Within BLYP, the (111) face of cubic Rb2PdI6 (rubidium hexaiodopalladate) in Fm-3m (film thickness 6.4 Å) is found to have a conduction band minimum below the vacuum level of 4.97 eV.
orthorhombic In4N2PSb in Amm2 was studied in MVS, where its near-Fermi-level density of states (DOS, window half-width ≈ 0.4 eV) equals 0.131 states/eV per atom.